compound; system; method; remark; result
amorphous Al2O3 on amorphous InGaZnO4; "In atom (bonded to 4 O at 2.08 to 2.16 Å and 1 F at 2.30 Å; bonded to the added F; 0.6 Å into the amorphous Al2O3 from the interface) at an O vacancy with added F (charge +1; 2.3 Å into the amorphous Al2O3 from the interface) in a stack"; r2SCAN ΔSCF on HSE06 geometries; "atoms' shifts narrowly missed their lab check; one small model of the interface"; defect-induced shift in the In 3d binding energy of the same atom 0.43 eV
a-HfO2 on a-InGaZnO4; "In atom (bonded to 5 O at 2.06 to 2.28 Å; 4.1 Å from the defect's centre; 2.5 Å into the amorphous InGaZnO4 from the interface) at an O vacancy with added H (charge +3; 0.2 Å into the amorphous InGaZnO4 from the interface) in a stack"; r2SCAN ΔSCF on HSE06 geometries; "atoms' shifts narrowly missed their lab check; one small model of the interface; includes a wider rearrangement of the stack; atoms move off their sites; the passivant doesn't stay bonded at the defect"; In 3d chemical shift from the average binding energy in the bulk-like region of the amorphous InGaZnO4 in the absence of the defect 0.49 eV
a-In–Ga–Zn–O with cation ratio In:Ga:Zn = 3:1:1; "In atom (with a share of the trapped electrons; neighbours O at 2.08, 2.14, 2.23 and 2.28 Å; nearest metal In at 2.76 Å; 2.11 Å from the defect) at an O vacancy holding one H (charge -1; as H on metal; the missing O was bonded to 2 In and 1 Zn; nearest metals In at 1.6 Å, In at 2.1 Å, In at 2.2 Å, Zn at 2.6 Å and Zn at 3.1 Å)"; HSE06 ΔSCF on r2SCAN geometries; "not checked against measurements; a learned potential made the glass; it may ionize in a larger cell; metals trap two of the electrons, and in HSE06 such forms are almost never as stable as charge +1; without the cell's charged background, about 0.2 eV higher per unit of positive charge"; In 3d BE shift vs. mean In BE of the defect-free film -0.44 eV
a-In–Ga–Zn–O with cation ratio In:Ga:Zn = 5:1:6; "In atom (with a share of the trapped electrons; neighbours O at 2.13, 2.17 and 2.25 Å; nearest metal Zn at 2.64 Å; 1.4 Å from the defect) at an O vacancy (charge 0; the missing O was bonded to 2 In and 2 Zn; nearest metals In at 1.4 Å, Zn at 2.2 Å, Zn at 2.6 Å, Zn at 2.6 Å and In at 2.7 Å)"; r2SCAN ΔSCF; "not checked against measurements; a learned potential made the glass"; In 3d BE shift vs. mean In BE of the defect-free film -0.22 eV
a-Al2O3 on a-In3GaZn2O8; "In atom (bonded to 4 O at 2.14 to 2.29 Å and 1 Zn at 2.60 Å; 2.2 Å from the defect's centre; 4.6 Å into the amorphous In3GaZn2O8 from the interface) at an O vacancy (charge 0; 2.8 Å into the amorphous In3GaZn2O8 from the interface) in a stack"; PBEsol ΔSCF on HSE06 geometries; "atoms' shifts narrowly missed their lab check; one small model of the interface; includes a wider rearrangement of the stack"; "defect-induced shift in the In 3d binding energy of the same atom -0.68 eV; In 3d core-level shift in the initial-state approximation, with respect to the same atom in the absence of the defect -0.25 eV; core-hole screening contribution to the In 3d shift with respect to the same atom in the absence of the defect -0.43 eV"
a-InGaZnO4; "In atom (with a share of the trapped electrons; neighbours O at 2.18, 2.18, 2.27 and 2.27 Å; H at 2.28 Å; nearest metal Zn at 2.86 Å; 1.87 Å from the defect) at an O vacancy holding one H (charge -1; as H on metal; the missing O was bonded to 1 In, 1 Ga and 1 Zn; nearest metals In at 1.9 Å, Ga at 2.1 Å, Zn at 2.1 Å, Ga at 2.8 Å and Ga at 3.2 Å)"; r2SCAN ΔSCF; "not checked against measurements; a learned potential made the glass; it may ionize in a larger cell; metals trap two of the electrons, and in HSE06 such forms are almost never as stable as charge +1; without the cell's charged background, about 0.2 eV higher per unit of positive charge"; In 3d BE shift vs. mean In BE of the defect-free film -1.00 eV
indium zinc oxide (amorphous, 1 In per 1 Zn); "In atom (with a share of the trapped electrons; neighbours O at 2.08, 2.14 and 2.23 Å; nearest metal In at 2.83 Å; 1.76 Å from the defect) at an O vacancy (charge 0; the missing O was bonded to 3 In; nearest metals In at 1.8 Å, In at 1.9 Å, In at 2.7 Å, Zn at 3.0 Å and Zn at 3.3 Å)"; HSE06 ΔSCF on r2SCAN geometries; "not checked against measurements; a learned potential made the glass"; In 3d BE shift vs. mean In BE of the defect-free film 0.07 eV
a-In–Ga–Zn–O with cation ratio In:Ga:Zn = 1:4:1; "In atom (neighbours O at 2.01, 2.03, 2.12, 2.17 and 2.57 Å; nearest metal Ga at 3.05 Å; 2.51 Å from the defect) at an O vacancy (charge +2; the missing O was bonded to 2 In and 1 Ga; nearest metals Ga at 2.2 Å, In at 2.5 Å, In at 2.6 Å, Ga at 3.1 Å and In at 3.4 Å)"; r2SCAN ΔSCF; "not checked against measurements; a learned potential made the glass; without the cell's charged background, about 0.2 eV higher per unit of positive charge"; In 3d BE shift vs. mean In BE of the defect-free film 0.25 eV
amorphous In-Ga-Zn oxide (In:Ga:Zn = 5:1:3); "In atom (neighbours O at 2.11, 2.20, 2.22, 2.25 and 2.32 Å; H at 1.89 Å; nearest metal In at 3.12 Å; 1.89 Å from the defect) at an O vacancy holding two H (charge +2; as one H on metal and a hydroxyl; the missing O was bonded to 3 In and 1 Zn; nearest metals In at 2.0 Å, In at 2.5 Å, In at 2.6 Å, Zn at 2.6 Å and In at 3.6 Å)"; LAK ΔSCF on r2SCAN geometries; "not checked against measurements; a learned potential made the glass; without the cell's charged background, about 0.2 eV higher per unit of positive charge"; In 3d BE shift vs. mean In BE of the defect-free film 0.02 eV
a-In–Ga–Zn–O with cation ratio In:Ga:Zn = 10:1:1; "In atom (neighbours O at 2.07, 2.09, 2.21 and 2.37 Å; H at 1.78 Å; nearest metal Zn at 3.15 Å; 1.78 Å from the defect) at an O vacancy holding two H (charge 0; as two H on metals; the missing O was bonded to 3 In and 1 Zn; nearest metals In at 2.1 Å, In at 2.2 Å, Zn at 2.3 Å, In at 3.1 Å and In at 3.2 Å)"; LAK ΔSCF on r2SCAN geometries; "not checked against measurements; a learned potential made the glass"; In 3d BE shift vs. mean In BE of the defect-free film -0.19 eV
a-In–Ga–Zn–O with cation ratio In:Ga:Zn = 4:2:3; "In atom (with a share of the trapped electrons; neighbours O at 2.15, 2.19 and 2.35 Å; H at 2.09 Å; nearest metal In at 2.75 Å; 1.44 Å from the defect) at an O vacancy holding one H (charge -1; as H on metal; the missing O was bonded to 3 In; nearest metals In at 1.4 Å, In at 2.1 Å, In at 2.3 Å, Zn at 2.9 Å and Zn at 3.3 Å)"; HSE06 ΔSCF on r2SCAN geometries; "not checked against measurements; a learned potential made the glass; it may ionize in a larger cell; metals trap two of the electrons, and in HSE06 such forms are almost never as stable as charge +1; without the cell's charged background, about 0.2 eV higher per unit of positive charge"; In 3d BE shift vs. mean In BE of the defect-free film -0.21 eV
indium gallium oxide (amorphous, 2 In per 1 Ga); "In atom (neighbours O at 2.11, 2.17, 2.23, 2.26, 2.38 and 2.61 Å; H at 1.86 Å; nearest metal Ga at 3.00 Å; 1.86 Å from the defect) at an O vacancy holding one H (charge -1; as H on metal; the missing O was bonded to 2 In and 1 Ga; nearest metals In at 1.4 Å, In at 1.9 Å, Ga at 2.2 Å, In at 3.4 Å and In at 3.4 Å)"; LAK ΔSCF on r2SCAN geometries; "not checked against measurements; a learned potential made the glass; metals trap two of the electrons, and in HSE06 such forms are almost never as stable as charge +1; without the cell's charged background, about 0.2 eV higher per unit of positive charge"; In 3d BE shift vs. mean In BE of the defect-free film -0.42 eV
a-In–Ga–Zn–O with cation ratio In:Ga:Zn = 2:1:2; "In atom (with a share of the trapped electrons; neighbours O at 2.11, 2.12, 2.14 and 2.31 Å; nearest metal Ga at 2.75 Å; 1.92 Å from the defect) at an O vacancy (charge 0; the missing O was bonded to 3 In and 1 Ga; nearest metals Ga at 1.6 Å, In at 1.9 Å, In at 2.4 Å, In at 2.4 Å and Ga at 3.5 Å)"; HSE06 ΔSCF on r2SCAN geometries; "not checked against measurements; a learned potential made the glass"; In 3d BE shift vs. mean In BE of the defect-free film -0.09 eV
amorphous In-Ga-Zn oxide (In:Ga:Zn = 2:2:1); "In atom (neighbours O at 2.12, 2.16, 2.16 and 2.18 Å; H at 1.75 Å; nearest metal Ga at 3.24 Å; 1.75 Å from the defect) at interstitial H (charge -1; as H on metal; nearest metals In at 1.7 Å, Ga at 2.5 Å, Ga at 2.6 Å, Zn at 3.2 Å and Ga at 3.3 Å)"; LAK ΔSCF on r2SCAN geometries; "not checked against measurements; a learned potential made the glass; usually not the lowest form at this charge; includes a lasting rearrangement of the glass; without the cell's charged background, about 0.2 eV higher per unit of positive charge"; In 3d BE shift vs. mean In BE of the defect-free film -0.40 eV
amorphous In-Ga-Zn oxide (In:Ga:Zn = 1:3:2); "In atom (with a share of the trapped electrons; neighbours O at 2.27, 2.31, 2.38 and 2.49 Å; nearest metal Ga at 2.88 Å; 3.28 Å from the defect) at an O vacancy holding one H (charge -1; as H on metal; the missing O was bonded to 3 Ga and 1 Zn; nearest metals Ga at 2.0 Å, Ga at 2.2 Å, Ga at 2.4 Å, Zn at 2.4 Å and Ga at 3.0 Å)"; HSE06 ΔSCF on r2SCAN geometries; "not checked against measurements; a learned potential made the glass; it may ionize in a larger cell; metals trap two of the electrons, and in HSE06 such forms are almost never as stable as charge +1; includes a lasting rearrangement of the glass; without the cell's charged background, about 0.2 eV higher per unit of positive charge"; In 3d BE shift vs. mean In BE of the defect-free film -0.92 eV
a-In–Ga–Zn–O with cation ratio In:Ga:Zn = 1:1:2; "In atom (neighbours O at 2.10, 2.14, 2.19, 2.20, 2.22 and 2.30 Å; nearest metal Zn at 2.96 Å), defect-free, quenched sample 1"; r2SCAN ΔSCF; "not checked against measurements; a learned potential made the glass"; In 3d BE shift vs. mean In BE of the defect-free film -0.33 eV
a-In–Ga–Zn–O with cation ratio In:Ga:Zn = 4:1:1; "In atom (with a share of the trapped electrons; neighbours O at 2.12, 2.16, 2.21 and 2.24 Å; nearest metal Ga at 2.77 Å; 2.04 Å from the defect) at an O vacancy (charge 0; the missing O was bonded to 2 In, 1 Ga and 1 Zn; nearest metals Ga at 1.3 Å, In at 2.0 Å, In at 2.4 Å, Zn at 2.5 Å and In at 3.5 Å)"; HSE06 ΔSCF on r2SCAN geometries; "not checked against measurements; a learned potential made the glass"; In 3d BE shift vs. mean In BE of the defect-free film -0.43 eV
a-In2O3; "In atom (neighbours O at 2.13, 2.15, 2.16 and 2.17 Å; H at 1.89 Å; nearest metal In at 3.25 Å; 1.89 Å from the defect) at an O vacancy holding two H (charge 0; as two H on metals; the missing O was bonded to 4 In; nearest metals In at 2.1 Å, In at 2.4 Å, In at 2.7 Å, In at 2.8 Å and In at 3.5 Å)"; HSE06 ΔSCF on r2SCAN geometries; "not checked against measurements; a learned potential made the glass; includes a lasting rearrangement of the glass"; In 3d BE shift vs. mean In BE of the defect-free film 0.57 eV
a-In–Ga–Zn–O with cation ratio In:Ga:Zn = 1:2:1; "In atom (with a share of the trapped electrons; neighbours O at 2.23, 2.24 and 2.33 Å; nearest metal Zn at 3.00 Å; 2.3 Å from the defect) at an O vacancy holding one H (charge -1; as H on metal; the missing O was bonded to 3 In and 1 Ga; nearest metals Ga at 2.3 Å, In at 2.3 Å, In at 2.4 Å, In at 2.5 Å and Zn at 3.1 Å)"; LAK ΔSCF on r2SCAN geometries; "not checked against measurements; a learned potential made the glass; it may ionize in a larger cell; metals trap two of the electrons, and in HSE06 such forms are almost never as stable as charge +1; includes a lasting rearrangement of the glass; without the cell's charged background, about 0.2 eV higher per unit of positive charge"; In 3d BE shift vs. mean In BE of the defect-free film -0.61 eV
a-In–Ga–Zn–O with cation ratio In:Ga:Zn = 2:1:1; "In atom (neighbours O at 2.05, 2.08, 2.16, 2.22 and 2.25 Å; nearest metal Zn at 3.02 Å; 2.57 Å from the defect) at interstitial H (charge +1; as a hydroxyl; nearest metals In at 2.6 Å, Ga at 2.6 Å, In at 2.6 Å, Ga at 2.6 Å and In at 2.9 Å)"; LAK ΔSCF on r2SCAN geometries; "not checked against measurements; a learned potential made the glass; includes a lasting rearrangement of the glass; without the cell's charged background, about 0.2 eV higher per unit of positive charge"; In 3d BE shift vs. mean In BE of the defect-free film -0.02 eV
indium zinc oxide (amorphous, 1 In per 5 Zn); "In atom (with a share of the trapped electrons; neighbours O at 2.13, 2.14, 2.14 and 2.21 Å; nearest metal Zn at 2.66 Å; 2.18 Å from the defect) at an O vacancy (charge 0; the missing O was bonded to 1 In and 3 Zn; nearest metals Zn at 1.6 Å, Zn at 1.7 Å, In at 2.2 Å, Zn at 2.6 Å and Zn at 3.1 Å)"; r2SCAN ΔSCF; "not checked against measurements; a learned potential made the glass"; In 3d BE shift vs. mean In BE of the defect-free film -0.30 eV
indium zinc oxide (amorphous, 1 In per 3 Zn); "In atom (with a share of the trapped electrons; neighbours O at 2.17, 2.22, 2.26 and 2.49 Å; nearest metal Zn at 3.07 Å; 3.99 Å from the defect) at interstitial H (charge -1; as a hydroxyl; nearest metals Zn at 2.2 Å, In at 2.4 Å, Zn at 2.5 Å, In at 2.6 Å and Zn at 2.6 Å)"; r2SCAN ΔSCF; "not checked against measurements; a learned potential made the glass; it may ionize in a larger cell; metals trap two of the electrons, and in HSE06 such forms are almost never as stable as charge +1; includes a lasting rearrangement of the glass; without the cell's charged background, about 0.2 eV higher per unit of positive charge"; In 3d BE shift vs. mean In BE of the defect-free film -0.66 eV
a-HfO2 on a-In3GaZn2O8; "In atom (bonded to 6 O at 2.10 to 2.30 Å; 2.4 Å into the amorphous In3GaZn2O8 from the interface) in a stack"; PBEsol ΔSCF on HSE06 geometries; "atoms' shifts narrowly missed their lab check; one small model of the interface"; "indium 3d binding energy minus its average over the interior of the amorphous In3GaZn2O8 layer -0.13 eV; initial-state (IS) term of the In 3d core-level shift (CLS) with the mean line inside the amorphous In3GaZn2O8 taken as zero -0.15 eV; electronic relaxation contribution to the In 3d BE shift from the average over interior indium atoms of the amorphous In3GaZn2O8 0.02 eV"
rutile O2Sn; oxygen vacancy neighboring indium substituting for tin (VO–InSn), charge +1, atom: In with 5 O at 2.05 to 2.13 Å, part of the defect; HSE06 ΔSCF on r2SCAN geometries; such values missed their lab check, which had only other elements; In 3d BE shift referenced to the indium-on-tin defect with charge -1 1.31 eV